Calculated properties

H-covered Si(001)-2×1, strained by +1.5% in its plane, neutral Te atom on Si's site, 2.44 nm² cell | r²SCAN+rVV10 | mean Te–host bond length in the ninth atomic layer: 2.69 Å | mean Te–host bond length at a top-layer site stripped of its H: 2.64 Å
4H-SiC [#186], Sc-P pair (ScSi–PSi), 4H polytype, charge +1, spin 1/2, on the quasi-cubic site of Si and the quasi-cubic site of Si, about C1 symmetry, nucleus: P with 4 C at 1.75 to 1.83 Å, part of the defect, 5.14 Å from the atom with the most spin | PBEsol on HSE06 geometries | Voronoi spin population of the atom: 0.000 electrons
baddeleyite-type HfO₂, substitutional vanadium on the Hf site, charge -1, spin 1, about C1 symmetry, nucleus: O with 3 Hf at 2.12 to 2.18 Å and 1 V at 2.30 Å, 2.3 Å from the atom with the most spin | HSE | ¹⁷O HFC principal value Aii (lowest in magnitude): 0.36 MHz | principal component of A(¹⁷O) with the second-largest magnitude: 0.94 MHz | largest-magnitude principal value of the ¹⁷O hyperfine tensor: 3.09 MHz | core spin-polarisation contribution to A_iso(¹⁷O): -0.61 MHz
amorphous In-Ga-O with In:Ga = 1:2, O atom (bonded to 1 In and 3 Ga at 1.83 to 2.60 Å), quenched structure 4, no defects | r²SCAN with semicore states (remark: such values missed their lab check; a learned potential made the glass; the sign means little, as η is near 1) | C_Q (e²qQ/h) of ¹⁷O: 2.76 MHz
thermal ALD of Ti₅Si₃ on Si/Ti-terminated Ti₅Si₃(0001) using TiF₄, SiH₄ and H₂ in sequence, doses: 10 Pa for 2 s then 100 Pa for 10 s then 100 Pa for 10 s, with 5 s purges | a mean-field microkinetic model on optB88-vdW//rev-vdW-DF2 (worse than guessing on published processes) (remark: this model missed its lab check; some by-products' volatility is assumed; self-limited growth, off the film's composition) | net Si atom uptake per ALD cycle at 300 °C: 7.2 atoms/nm² | net Ti atom uptake per ALD cycle at 300 °C: 3.6 atoms/nm²
zircon-type ZrSiO₄, diffusion of interstitial N, path: the lowest for long-range travel, charge -3 | GGA-PBEsol (remark: a rival form or path lies close; not checked against measurements) | lowest eigenvalue of the saddle-point elastic dipole tensor relative to the orientation-averaged ground state (positive for lattice expansion): -10.6 eV | intermediate principal value of the saddle-point elastic dipole tensor relative to the orientation-averaged ground state (positive = expansive): -7.9 eV | largest principal value of the saddle-point elastic dipole tensor relative to the orientationally averaged ground-state dipole tensor (positive for lattice expansion): -0.3 eV
clean monoclinic ZrO₂(001), ordered monolayer of the amine C18H39N (R-NH2 → RNH2*, R = octadecyl) | BEEF-vdW on rev-vdW-DF2 geometries (remark: not checked against measurements; the surface may rebuild to a lower form; a small difference, which magnifies errors; at one density or more, includes a rearrangement of the surface) | incremental reaction energy per added molecule (2.48 → 3.73 nm⁻², negative if exothermic): -2.3 eV
CuAu-I Ga₀.₅Al₀.₅As, Ni at an interstitial site (Niᵢ), alloy with an ordered atomic arrangement | HSE | nearest-neighbour distance dNN of Ni (neighbour: As), charge +1: 2.33 Å | nearest-neighbour distance dNN of Ni (neighbour: As), charge 0: 2.38 Å
antiparallel bilayer of WGe2N4 in AbBcBbA BaAcAaB stacking, stacking listed bottom to top, anions in uppercase | rev-vdW-DF2 with spin-orbit coupling (remark: not checked against measurements) | computed E_gap: 1.2 eV
Ti-N scission by OH⁻ at an oxidized Ti nitride surface (aqueous, cluster model TiF₃-NHTi(OH)₃), 3 additional explicit water molecules, 1 M etchant, hydrolysis | ωB97M-V/C-PCM//B3LYP-D4 (remark: this method missed its lab check; rough, as its top isn't a saddle; the metal has fewer neighbors than in many solids, so may react far more easily than its film; the metal may hold too few waters; ωB97M-V's barriers on metals are below measured ones; forms with a further bridge, which can be much lower, were left out) | Gibbs free energy barrier at 25 °C (largest rise from the reactants or any preceding minimum): 25.5 kJ/mol | common logarithm of the transition-state theory (TST) rate per bond per second in 1 molar etchant at 25 °C: 8.3
InGaZnO₄ (amorphous, low density, 5.53 g/cm³), Zn atom (bonded to 4 O; 3.32 Å from the defect) at an O vacancy with one H 2.7 Å away (charge -1; as H on metal; the missing O was bonded to 1 Ga and 2 Zn; the metals nearest to the vacant site are Ga at 1.4 Å, Zn at 1.8 Å, Ga at 2.9 Å, Zn at 3.4 Å and Ga at 3.7 Å) | LAK on r²SCAN geometries (remark: such values missed their lab check; a learned potential made the glass; metals trap two of the electrons, and in HSE06 such forms are almost never as stable as charge +1; the sign means little, as η is near 1) | ⁶⁷Zn NMR quadrupolar coupling parameter C_Q: 15.6 MHz
Ge(110), with one H on each top Ge atom, after adsorbing 8.8 O per nm², removal of one surface atom as GeO(g), 1.36 nm² cell | rev-vdW-DF2//r²SCAN+rVV10 (remark: not checked against measurements; an upper bound) | energy cost of removal at the easiest site found, with any ligands abstracted from the surface: 3.36 eV